Calculated properties

When Sc6AlGaO (I-4m2) is calculated with HSE03+SOC, the density of states within about 0.4 eV of the Fermi energy is 0.867 states/eV per atom.
We ran r2SCAN on TiAu4Zn3 (Cmmm, No. 65) and found that its density of states within about 0.4 eV of the Fermi energy is 0.457 states/eV per atom.
We ran PBEsol on CoPtNi3Al5 (P4mm, No. 99) (P4mm order with 9% unlike pairs) and found that its density of states within about 0.4 eV of the Fermi energy is 0.460 states/eV per atom, its spin polarisation near the Fermi level is 2.68 %, its maximum site-projected spin moment is 0.309 Bohr magnetons and its E_rel (reference: P4mm ordering, 18% unlike pairs) is -2.062 meV/atom.
We ran vdW-DF-cx on Cd4Zn2S3Se3 (C2/m, No. 12) and found that its density of states within about 0.4 eV of the Fermi energy is 0.194 states/eV per atom.
We ran r2SCAN on Sn6In6P2N (C2/m) (on the lattice of Ti6In6P2N) and found that its density of states within about 0.4 eV of the Fermi energy is 0.332 states/eV per atom.
We ran PBEsol on In6PBi2Sb3 (Cm, No. 8) and found that its density of states within about 0.4 eV of the Fermi energy is 0.100 states/eV per atom.
We ran r2SCAN on Mn3ZnC2 (P63/mmc, No. 194) (spins ferromagnetic) and found that its density of states within about 0.4 eV of the Fermi energy is 0.420 states/eV per atom, its spin polarisation near the Fermi level is -28.80 % and its maximum site-projected spin moment is 2.712 Bohr magnetons.
When GdZn2SiGe (P4/nmm, No. 129) is calculated with LDA, the density of states within about 0.4 eV of the Fermi energy is 0.729 states/eV per atom, the spin polarisation near the Fermi level is -54.00 % and the maximum site-projected spin moment is 6.849 Bohr magnetons.
When Hf3Ta2WN6 (P3m1, No. 156) (+1.5% uniaxial strain along [11-20]) is calculated with LDA, the density of states within about 0.4 eV of the Fermi energy is 0.333 states/eV per atom.
We ran r2SCAN on TiV2NbO8 (P2/m) and found that its density of states within about 0.4 eV of the Fermi energy is 0.357 states/eV per atom, its spin polarisation near the Fermi level is 97.87 % and its maximum site-projected spin moment is 1.413 Bohr magnetons.
When TaWCo4 (P-3m1, No. 164) is calculated with LDA, the density of states within about 0.4 eV of the Fermi energy is 1.476 states/eV per atom.
When RuCoNi2Si8 (R-3m, No. 166) is calculated with HSE06, the density of states within about 0.4 eV of the Fermi energy is 0.208 states/eV per atom.